Simulation summary

- first intermediate in the aqueous cleavage of the Si-Si bond of Si(SiH3)(OH)2-SiH3 (a cluster model of silicon) by OH⁻, no further explicit waters, etchant at 1 mol/L, associative path; at this point: adduct: B3LYP-D4/C-PCM Si-Si distance (bond to the leaving group) 2.371 Å
- the gas-phase dissociation TeMe(NiPr2)⁻ (in loosely held pieces) → Te(NiPr2)⁻ + CH3: ωB97M-V//ωB97X-D3(BJ) (remark: not checked against measurements) dissociation energy at 0 K 0.93 eV
- anatase polymorph of TiO2 with 1 Ga and 1 Sb incorporated substitutionally at Ti sites for every 16 formula units, most favorable arrangement found, no external stress: PBEsol (remark: the same calculation in r2SCAN+rVV10 missed its lab check; these methods wrongly put other TiO2 phases below rutile) energy relative to the rutile phase -23.5 meV per formula unit
- Ge_i in amorphous Ru72B28, largest-void insertion with ionic relaxation, mean of the per-site values: PBEsol on r2SCAN geometries (remark: not checked against measurements; a learned potential made the glass) solution energy (against bulk Ge) 0.22 eV
- dangling bond of Ge3≡Ge• type near the Ge(111)/GeO2 interface, at a depth of 0.8 Å in the Ge from interface 2: HSE06 (remark: one site in one model; one charge is only metastable; this method failed its lab check on Si and SiC) transition level above valence band of Ge (+1/0) -0.20 eV, transition level below conduction band of Ge (+1/0) 0.87 eV, transition level above valence band of amorphous GeO2 (+1/0) 3.33 eV, transition level below conduction band of amorphous GeO2 (+1/0) 1.86 eV
- [La(C2H7O7P2)(H2O)7]2+ (solvent: water), capped square antiprismatic, singlet, ligand bound by 2 phosphoryl O, protonated at alcohol O and phosphoryl O ×3; ligand, in any protonation state: 1-hydroxyethane-1,1-diphosphonate: B3LYP-D4/C-PCM with no outer waters shortest bond length from La to the ligand's phosphoryl O 2.570 Å, longest bond length from La to the ligand's phosphoryl O 2.582 Å, shortest bond length from La to water 2.657 Å, longest bond length from La to water 2.698 Å
- the reaction MoF6* + Zn* → MoF5* + ZnF* on Mo(110) precovered with 14.3 Zn per nm², 1.12 nm² cell: rev-vdW-DF2 (remark: this method missed its lab check on clean surfaces' barriers; the barrier may be too low, as DFT didn't follow the whole path; DFT didn't follow the whole path) activation barrier from the separately adsorbed reactants 0.37 eV
- Ti2CN in I41/amd, Cl trapped at a vacancy of N, Cl next to 6 Ti and 8 C and 4 N: r²SCAN (remark: rough, from a coarse k-mesh) relaxation volume 12.1 Å³
- diffusion of the pair of substitutional S and a vacancy on Si sites along the coherent interface of C54 TiSi2(001) with O-terminated α-quartz SiO2(0001), supercell of 1:1 surface unit cells, 0.1° in-plane rotation, -2.9% and -3.4% strain applied to SiO2, indexed with a < b < c: RPBE (remark: the same calculation in r2SCAN missed its lab check; an idealized interface) segregation energy from the same defect in bulk TiSi2 (negative if bound) -2.78 eV
- sulfur-substituted Zn0.67Mg0.33O in the wurtzite structure at an anion-site concentration of 4.17%, zero stress, one Zn32Mg16O46S2 SQS supercell, best unconstrained minimum-energy path found for switching 48 f.u.: r2SCAN+rVV10 volume per cation site (at the transition state) 24.39 Å³, c/a ratio (at the transition state) 1.581, calculated band gap (at the transition state) 2.00 eV
- luzonite Ga3AlAs4 in P-43m, substitutional Li on the Al site, atomically ordered alloy: HSE06 (remark: not converged with the cell's size) zero phonon line (electron capture at charge -1) 1.41 eV, relaxation energy (electron capture at charge -1) 0.39 eV, mean phonon energy (electron capture at charge -1) 26 meV, lower bound on the Huang Rhys factor (electron capture at charge -1) 15.1, classical barrier to nonradiative capture (electron capture at charge -1) 0.67 eV, emission peak if radiative (electron capture at charge -1) 1.02 eV
- a Ga dangling bond (backed by three N) with added O near the interface of Si3N4 on the polar faces of GaN, 0.6 Å into the GaN from interface 1, the Ga face, (0001), of GaN against Si3N4: HSE06 (remark: one site in one model; the site was built around H, so may be tight; a lower structure may be missing; the passivant also bonds to other atoms; not checked against measurements) passivation reaction energy (negative if exothermic) exchanging atoms with O2 molecules (Fermi level at mid-gap of GaN) -2.68 eV, passivation reaction energy (negative if exothermic) from H2O, releasing H2 (Fermi level at mid-gap of GaN) -0.07 eV
- 6-atom Mg nanocluster on the CH3-capped Si(111) surface, one CH3 per top Si atom, most favorable adsorption geometry found, cluster unreacted with the surface: r2SCAN+rVV10 (remark: this method missed its lab check; a larger cell may hold a lower, longer shape; the heaped form may be barely stable, or a saddle) binding energy per atom against isolated adatoms (positive if bound) 0.44 eV, energy to detach one atom as an isolated adatom 0.54 eV, energy per atom relative to the bulk metal 1.27 eV, binding energy per atom against free atoms (positive if bound) 0.55 eV, energy to split into adsorbed clusters of 4 and 2 atoms 0.84 eV, energy to split into adsorbed clusters of 3 and 3 atoms 1.29 eV
- Ga1 N1, substitutional Al on the Ga site complexed with a vacancy on the Ga sublattice, N↑ − N↓ equivalent to 2 μB at q = +1 and 3 μB at q = 0, higher-lying local minimum at q = +1: r²SCAN (remark: may be a broken-symmetry spin state; the spin is unsure; such values missed their lab check) relaxation energy (charge +1, from the geometry of charge 0) 0.29 eV, Huang Rhys factor (charge +1, from the geometry of charge 0) 6.3, effective phonon energy (charge +1, along the +1/0 configuration coordinate) 31 meV, relaxation energy (charge 0, from the geometry of charge +1) 0.30 eV, Huang Rhys factor (charge 0, from the geometry of charge +1) 6.6, effective phonon energy (charge 0, along the +1/0 configuration coordinate) 31 meV
- bare β-Mo2N(001), ordered monolayer of the thiol C4H10S (R-SH → RS* + ½ H2, R = butyl): r2SCAN+rVV10 on rev-vdW-DF2 geometries (remark: not checked against measurements; r2SCAN+rVV10's magnetism here may be an artefact; the uncoated surface has a lower, rebuilt form; a small difference, which magnifies errors) reaction energy per added molecule (on going from 3.69 to 5.54 per nm², negative if favourable) -2.0 eV
- gaseous RhCp(CO)(thf)⁻, doublet, in loosely held pieces, anion of: carbonyl(cyclopentadienyl)(tetrahydrofuran)rhodium: ωB97X-D3(BJ) Hirshfeld charge on the Rh atom 0.06 e, Hirshfeld spin population on the Rh atom 0.76
- bare InP(110), surface In atom (bonded to 2 P, and to N of the adsorbate; 0.7 Å below the adsorbate-free surface's top heavy atom) beside reacted NF3 (split into N (on In and P), 2 × F (on P) and F (on In)), coverage 0.68 per nm²: PBEsol ΔSCF on r2SCAN+rVV10 geometries (remark: its lab check passed, but had no case like this; its calibration, in a metal, may not carry over; other products may be lower) core-level In 3d5/2 binding energy (from the vacuum level of the adsorbate-free surface, calibrated to one measured line) 449.81 eV
- OH-covered a-SiO2 with 4.1 OH nm⁻², reaction O-H* + O-Sb(OEt)2* → (O)2Sb(OEt)* + EtOH (later ligand exchange; following O-H* + Sb(OEt)3 → O-Sb(OEt)2* + EtOH; the grafted Sb is bonded to one O of the surface), periodic surface cell, 1.45 nm²: transition-state theory on RPBE//r2SCAN+rVV10 (remark: r2SCAN+rVV10 missed its lab check on barriers; one patch of a glass that a learned potential made) log10 of the rate constant of crossing the barrier in s⁻¹ (100 °C) 9.4, log10 of the rate constant of crossing the barrier in s⁻¹ (200 °C) 10.1, log10 of the rate constant of crossing the barrier in s⁻¹ (300 °C) 10.5, log10 of the rate constant of crossing the barrier in s⁻¹ (400 °C) 10.8
- amorphous mixed oxide of indium, gallium and zinc in the atomic proportions 1:3:2, O atom (bonded to 1 In, 1 Ga and 1 Zn; 2.78 Å from the defect) at an O vacancy (charge 0; the missing O was bonded to 2 Ga and 1 Zn; nearest metals Ga at 1.7 Å, Ga at 1.7 Å, Zn at 2.8 Å, Ga at 3.2 Å and Ga at 3.3 Å): LAK on r2SCAN geometries (remark: such values missed their lab check; a learned potential made the glass) quadrupole coupling C_Q of ¹⁷O 4.78 MHz
- the aqueous cleavage of the Si-H bond of SiH2(GeH3)-H (a cluster model of SiGe) by NH2O⁻, 3 further explicit waters, etchant at 1 mol/L, associative path: ωB97M-V/SMD//B3LYP-D4 (remark: this method missed its lab check; the change with temperature is unreliable) Gibbs energy barrier at 80 °C (largest rise from the reactants or any minimum reached first) 80.5 kJ/mol, log10 of the Eyring rate per bond in s⁻¹ (80 °C, 1 mol/L of etchant) 1.0
- the gas-phase dissociative electron attachment e⁻ + Zr(allyl)Cl3 → Zr(allyl)Cl2⁻ + Cl: CCSD(T)//ωB97X-D3(BJ) (remark: not checked against measurements) thermochemical threshold energy at 0 K 2.96 eV
- bare amorphous Al2O3, N atom (in C4H12NSi; bonded to 2 C and Si, and to Al of the surface) of reacted SiMe3(NMe2) (split into C4H12NSi (on Al and O) and CH3 (on Al)), coverage 0.90 per nm²: PBEsol ΔSCF on r2SCAN+rVV10 geometries (remark: not checked against measurements; one small patch, and a learned potential made the glass; other products may be lower) core-level N 1s binding-energy shift (relative to N bonded to 2 C and Si in gaseous SiMe3(NMe2)) 1.38 eV
- wurtzite Al0.67Sc0.33N(0001) capacitor with short-circuited Pt(111) electrodes, 8 cation planes thick, ordered alloy with zigzag chains of the rarer cation, fcc Pt strained to fit the film, abrupt single-domain model, polarized from bottom to top, with one added N atom in the layer of cation plane 4 from the bottom, one per 55 Å², neutral cell: PBEsol on r2SCAN+rVV10 geometries (remark: not checked against measurements) formation energy of the added N (relative to N2 at 0 K, uncorrected) 2.91 eV
- adsorbate-free hexagonal La2O3(0001) surface, reaction La(tfac)* + Htfac(g) → La(tfac)2* + H* (on O) (tfac = trifluoroacetylacetonate) at a top La atom (originally bonded to 6 O), 1.20 nm^2 surface supercell: rev-vdW-DF2//r2SCAN+rVV10 (remark: not checked against measurements; crowded by its periodic images) reaction energy of the ligand's uptake -2.17 eV
- hydroxylated (-111)-oriented monoclinic HfO2 surface with 2.3 × 10¹⁴ terminal and 2.3 × 10¹⁴ bridging OH per cm², band of the bend of OH bonded to two Hf (the highest in wavenumber of 3 such; one mode per cell) at the reacting site after the step O-H* + Si2Cl6 → O-Si(SiCl3)Cl2* + HCl (SiCl3 = trichlorosilyl), supercell cross-section 1.3 nm²: r2SCAN+rVV10 (remark: not checked against measurements; the product may have lower forms) infrared intensity (per cell, field normal to the surface) 2.9 km/mol
- protolytic elimination of CH4 from AlH(CH3)Cl + H2 to form AlH2Cl in the gas phase: PW6B95-D3(BJ)//ωB97X-D3(BJ) reaction enthalpy at 298 K -9.2 kJ/mol
- reaction of [Zn(H2O)6]²⁺ with C6H18N4 in water to give [Zn(C6H18N4)(H2O)2]²⁺ and 4 H2O, ligand, in any protonation state: triethylenetetramine: PBE0-D3(BJ)/SMD//B3LYP-D4 with 12 explicit outer waters (remark: the same calculation in ωB97M-V/SMD missed its lab check; the method's mean absolute error on like measurements is 3.3 log units) log10 of the binding constant at 25 °C 18.4
- clean (0001) surface of ruthenium, C atom (bonded to 4 C; C-C 1.52 to 1.54 Å) of intact adsorbed 2,2,6,6-tetramethyl-3,5-heptanedione (enol), at a coverage of 0.63/nm²: r2SCAN+rVV10 height above the adsorbate-free surface's top heavy atom 3.1 Å
- initially bare amorphous InGaZnO4 surface modified by 7.7 added HCl per nm², recoil ejection of ZnCl from the surface, collective outward-normal kick to ZnCl including bridging ligands, 1 Zn-O, 2 Zn-Cl and 1 Cl-Zn surface bonds, Zn 0.91 Å below the highest atom, 1.16 nm² cell, 0 K: r²SCAN (remark: not checked against measurements; a learned potential made the glass) frozen-atom removal energy (to take neutral ZnCl far away with every atom frozen) 7.15 eV
- short-circuited Mo(110)/Pca2_1-Hf0.5Zr0.5O2(001)/Mo(110) heterostructure, 8 cation planes thick, ordered alloy, bcc Mo strained to fit the film, abrupt single-domain model, polarization counted from cubic fluorite, with Ta in place of the metal of the electrode's first plane at its top interface, polarized away from the top interface, planes counted from the interface that the polarization points away from: r2SCAN+rVV10 (remark: not checked against measurements) mean cation Bader charge in cation plane 1 2.36 e, mean cation Bader charge in cation plane 2 2.67 e, mean cation Bader charge in cation plane 3 2.67 e, mean cation Bader charge in cation plane 4 2.67 e, mean cation Bader charge in cation plane 5 2.67 e, mean cation Bader charge in cation plane 6 2.67 e
- the reaction CH4* → CH3* + H* on Si-terminated NbSi2(10-12) precovered with 7.8 CH3 per nm², 1.53 nm² cell: harmonic transition-state theory on optB88-vdW//rev-vdW-DF2 (remark: the same calculation in rev-vdW-DF2 missed its lab check on clean surfaces' barriers; the surface itself rearranges; the layer rearranges into a higher form than its reference, and a lower one may exist; may include a further rebuilding of the surface) log10 of the backward rate constant in s⁻¹ (300 °C, per site at unit coverages) 5.8
- HfO2 (amorphous) on WSe2 (monolayer), O atom (bonded to 2 Hf at 1.92 to 2.00 Å with an angle of 102°; 3.3 Å from the defect's centre; 1.4 Å into the amorphous HfO2 from the interface) at an O vacancy with added H (charge +1; 1.9 Å into the amorphous HfO2 from the interface) in a stack: r2SCAN ΔSCF on HSE06+D3(BJ) geometries (remark: atoms' shifts narrowly missed their lab check; one small model of the interface) core-level O 1s binding-energy shift (relative to the mean line inside the amorphous HfO2 without the defect) -0.59 eV